DFT results

| Compound | Case | Theory | Remark | Result |
|---|---|---|---|---|
| monoclinic zirconium(IV) oxide | N dopant on an O site, charge -1, on the O site with 4 Zr at 2.15 to 2.27 Å, atom: Zr with 6 O at 2.07 to 2.28 Å and 1 N at 2.13 Å, 2.1 Å from the defect | r2SCAN meta-GGA | - | ground-state Bader charge of Zr 2.60 e; change in Zr Bader charge relative to the perfect crystal -0.06 e |
| a-SiO2 (4.1 OH/nm²) | Zr atom (in Cl2Zr; bonded to 2 Cl, and to 2 O of the surface) of the adsorbed product of the step O-H* + O-ZrCl3* → (O)2ZrCl2* + HCl (earlier: ZrCl4 binds at O-H and loses Cl as HCl), 0.69 nm⁻² coverage | r²SCAN on r²SCAN+rVV10 geometries | one small patch, and a learned potential made the glass; the surface is metastable, as it has a lower form; the product may have lower forms | ground-state Bader charge of Zr 2.51 e; atoms-in-molecules (AIM) charge on Zr with the core vacancy present and its charge counted 2.52 e; adsorbate's uptake of Bader electrons in response to core ionisation (overstates the charge transfer) 0.47 |